GGA-PBE gives AlGa₃P₂Sb₂ [I2₁2₁2₁, no. 24] a formation energy of -0.2 eV/atom.

DFT-LDA predicts that Sn2SeO3 [R-3m] (remark: doubtful: it includes the strain energy of another functional's geometry) has a formation energy of -1.4 eV/atom.

GGA-PBEsol gives CrMo₂Sc [P2/m, no. 10] (biaxially strained by +1% in the (100) plane) a lattice constant a of 2.719 Å, a lattice constant b of 4.351 Å, a lattice constant c of 5.267 Å, a density of 7.819 g/cm³, a mean distance to the nearest neighbour of 2.661 Å and a shortest distance from Cr to its first shell of neighbours of 2.642 Å.

GGA-PBE gives IrPt₂ [Immm, no. 71] (biaxially strained by +3% in the (001) plane) a volume of 16 Å³/atom.

SevenNet-l3i5 (machine-learned potential) predicts that SnGeS2 [R-3m] (remark: without LO-TO splitting) has a highest zone-center phonon frequency of 248 cm-1.

GGA-PBEsol gives ThOS [P4/nmm] a shear modulus (Hill average) of 70.16 GPa, a Young's modulus (Hill average) of 181.6 GPa, an elastic constant C11 of 250.9 GPa, an elastic constant C12 of 94.73 GPa and an elastic constant C13 of 109.1 GPa.

r²SCAN predicts that C₄Mo₃W [P6₃/mmc, no. 194] (biaxially strained by -2.4% in the (0001) plane) has a lattice constant a of 5.693 Å, a lattice constant c of 5.779 Å, a density of 10.64 g/cm³, a mean distance to the nearest neighbour of 2.186 Å, a shortest distance from W to its first shell of neighbours of 2.183 Å and a longest distance from W to its first shell of neighbours of 2.183 Å.

GGA-PBEsol predicts that Pb2SeTe [P-4m2] has a lowest optical phonon at the zone centre (negative if imaginary) of 12.71 cm⁻¹.

rev-vdW-DF2 gives GeMgO₂ [Cmc2₁, no. 36] (+0.75% [010] uniaxial strain) a lattice constant a of 4.285 Å, a lattice constant b of 4.545 Å, a lattice constant c of 9.928 Å, a density of 4.430 g/cm³, a mean distance to the nearest neighbour of 1.942 Å and a shortest distance from Ge to its first shell of neighbours of 1.906 Å.

rVV10+U predicts that lithium niobate-type FeO₃Ti has a net magnetic moment of 0.0 μB/atom.

GGA-PBEsol gives GdIr3 [R-3m] a volume of 17 Å³/atom.

DFT-LDA gives As₂Ge₂Te₅ [P3m1, no. 156] (P3m1 ordering, 14% unlike pairs) a calculated band gap of 0.0 eV.